formula; symmetry; case; theory; remark; result
SrSnV2O8; P-3m1, No. 164; -; PET-MAD-S 1.6+D3(BJ) (machine-learned potential); -; bulk modulus 76 GPa
Fe2PdAl2B2; Cmmm, No. 65; -; PBEsol; -; "density of states within about 0.2 eV of the Fermi energy 0.447 states/eV per atom; spin polarization near E_F -0.23 %; highest spin magnetic moment among all atomic sites 1.000 Bohr magnetons"
C2N4O4Te3; C2/c, No. 15; at 1.5 GPa; HSE06+D3; -; "lattice parameter a 14.02 Å; lattice parameter b 8.950 Å; lattice parameter c 8.585 Å; density 4.038 g cm⁻³; average nearest-neighbor distance 1.507 Å; minimum first-shell coordination distance d_min of C 1.378 Å"
KYIn2I6; R3; -; SevenNet-l3i5 (machine-learned potential); without LO-TO splitting; highest-frequency Γ mode without LO–TO splitting 135 1/cm
PbSnSb2O8; C2/m, No. 12; -; r²SCAN; -; average electron effective mass 2.20 m_e
InAl2As3; Cc, No. 9; -; MACE-MPA-0+D3(BJ) (machine-learned potential); -; Debye temperature from elastic constants 292.6 K
VSCl; C2/m, No. 12; -; rev-vdW-DF2; -; calculated band gap E_g 0.00 eV
HfZrSeO5; Pm, No. 6; -1.5% uniaxial strain along [010]; rev-vdW-DF2; doubtful; directional harmonic mean hole mass ⟨1/m_h*⟩⁻¹ 0.519 m_e